DFT results

HSE06 hybrid DFT predicts that monoclinic SrGe7N10 [Pc] has a theoretical smallest direct band-gap energy E_g,dir of 3.90 eV and a theoretical electronic band gap E_g with SOC included of 3.78 eV.
HSE06 hybrid DFT gives monoclinic Ca3MoO6 [P2_1/c] a theoretical smallest direct band-gap energy E_g,dir of 4.12 eV, a D_calc of 4.06 g/cm3 and an energy relative to competing phases of 21 meV atom⁻¹.
HSE06 hybrid DFT gives rhombohedral Sr4BiO6 [R-3c] a theoretical smallest direct band-gap energy E_g,dir of 2.54 eV.
HSE06 hybrid DFT gives tetragonal BeCdSi2P4 [I-4] a theoretical smallest direct band-gap energy E_g,dir of 2.06 eV and a D_calc of 3.32 g/cm3.